First-principles data

Calculations on manganese selenide (MnSe) (I-4m2) with GGA-PBEsol yield a largest atomic spin magnetic moment of 4.014 Bohr magnetons. With r²SCAN+rVV10, we obtain for the (010) surface of CaZnAs (C2/m) (10.5 Å film) an E_vac − E_VBM of 3.52 eV.